First-principles data

LAK predicts that Re2Zr (P6_3/mmc, hexagonal) (relaxed using the r2SCAN functional) has a ⟨vF⟩ of 4.36 ×10⁵ m/s.
LAK predicts that LaAuSn (P63mc) (r2SCAN structure) (remark: its Fermi surface is small, so slight doping could change this greatly) has a ⟨vF⟩ of 4.66 ×10⁵ m/s.
r2SCAN with spin–orbit coupling gives In3MgSr (I-4m2, tetragonal) (relaxed using the r2SCAN functional) a ⟨vF⟩ of 9.35 ×10⁵ m/s.
LAK predicts that IrLaP (I4_1md, tetragonal) (relaxed using the r2SCAN functional) has a ⟨vF⟩ of 4.19 ×10⁵ m/s.
r2SCAN with spin–orbit coupling gives Mo2GaC MAX phase (P63/mmc) (r2SCAN structure) a ⟨vF⟩ of 5.12 ×10⁵ m/s.
HSE gives ZrNi4Zn (F-43m) (r2SCAN structure) a ⟨vF⟩ of 4.01 ×10⁵ m/s.
r2SCAN with spin–orbit coupling predicts that GeNiY (Pnma, orthorhombic) (DFT-r2SCAN optimised structure, b0 < a0 < c0) has a ⟨vF⟩ of 4.16 ×10⁵ m/s.
r²SCAN predicts that Ge3Hf5 (P6_3/mcm, hexagonal) (relaxed using the r2SCAN functional) has a ⟨vF⟩ of 4.55 ×10⁵ m/s.
r2SCAN with spin–orbit coupling gives HfSn (P213) (r2SCAN structure) (remark: the lattice has imaginary phonons at 295 K in one or more functionals) a ⟨vF⟩ of 3.42 ×10⁵ m/s.
r2SCAN with spin–orbit coupling gives CaPb (P4/mmm) (r2SCAN structure) (remark: the lattice has imaginary phonons at 295 K in one or more functionals) a ⟨vF⟩ of 11.0 ×10⁵ m/s.
r²SCAN predicts that Rh3Ga5 (P-1) (r2SCAN structure, axes a < b < c) has a ⟨vF⟩ of 3.35 ×10⁵ m/s.
LAK predicts that Bi3In4Pb (I4/mcm, tetragonal) (relaxed using the r2SCAN functional) (remark: without dispersion, so weakly bound layers or chains may lie too far apart) has a ⟨vF⟩ of 7.03 ×10⁵ m/s.
r²SCAN gives CaSn (Cmcm, orthorhombic) (r2SCAN-optimized geometry with lattice parameters c < a < b) a ⟨vF⟩ of 5.47 ×10⁵ m/s.
HSE gives AuLu2 (Pnma, orthorhombic) (DFT-r2SCAN optimised structure, b0 < a0 < c0) a ⟨vF⟩ of 4.20 ×10⁵ m/s.
LAK gives B2 RuSi (relaxed using the r2SCAN functional) a ⟨vF⟩ of 12.1 ×10⁵ m/s.
LAK predicts that Mg5Hg3 (P63/mcm) (r2SCAN structure) has a ⟨vF⟩ of 10.1 ×10⁵ m/s.
LAK gives C8Rb (Fddd, orthorhombic) (structure optimized with r2SCAN, axes chosen so that c > b > a) a ⟨vF⟩ of 7.16 ×10⁵ m/s.
HSE predicts that P4Rh6Sc (P-6, hexagonal) (relaxed using the r2SCAN functional) has a ⟨vF⟩ of 3.70 ×10⁵ m/s.
r²SCAN predicts that Mo2Ni6P3 (Pmmn, orthorhombic) (DFT-r2SCAN optimised structure, a0 < c0 < b0) has a ⟨vF⟩ of 1.86 ×10⁵ m/s.
LAK gives BiO4Re (Cmcm, orthorhombic) (DFT-r2SCAN optimised structure, a0 < c0 < b0) a ⟨vF⟩ of 6.54 ×10⁵ m/s.
r²SCAN predicts that LaIr2 (Fd-3m) (r2SCAN structure) has a ⟨vF⟩ of 4.08 ×10⁵ m/s.
r²SCAN predicts that Ni3Sn (Pmmn, orthorhombic) (DFT-r2SCAN optimised structure, a0 < c0 < b0) has a ⟨vF⟩ of 4.29 ×10⁵ m/s.
GGA-PBEsol predicts that Sn3Ti2 (Cmce, orthorhombic) (DFT-r2SCAN optimised structure, a0 < c0 < b0) has a ⟨vF⟩ of 3.08 ×10⁵ m/s.
r²SCAN predicts that B6Y (Pm-3m, cubic) (relaxed using the r2SCAN functional) has a ⟨vF⟩ of 10.9 ×10⁵ m/s.